Calculated properties

r²SCAN+D4 predicts that BiAsO<sub>2</sub>S [P2<sub>1</sub>/c, monoclinic] has an atomic volume of 19.0 Å^3/atom.
r2SCAN predicts that scandium zirconium cadmium boride (Sc<sub>2</sub>ZrCdB<sub>4</sub>) [P-6m2, hexagonal] (remark: the magnetic order is undecided) has a largest site-resolved magnetic moment of 0.09 Bohr magnetons, a magnetic polarization J of 0.06 T, an absolute DOS spin polarization at E<sub>F</sub> of 11 % and an energy of the lowest non-ferromagnetic order relative to the ferromagnetic state of 1 meV per magnetic atom.